Crystal & System & Method & Remark & net Ir growth per cycle at 200 °C [atoms/nm²] \\
\hline
thermal Ir ALD on Ir(111) using (MeCp)Ir(COD) followed by O₂ and then NH₃ & doses: 10 Pa for 2 s then 100 Pa for 10 s then 100 Pa for 10 s, with 5 s purges, cod: 1,5-cyclooctadiene & a mean-field microkinetic model on optB88-vdW//rev-vdW-DF2 (worse than guessing on published processes) & this model missed its lab check; the model has no sink for the precursor's carbon, so any that stays limits growth; no growth of Ir, with solid IrO2 favoured; that may be false, as this functional puts deposition too far uphill; not yet steady & 0.0056 \\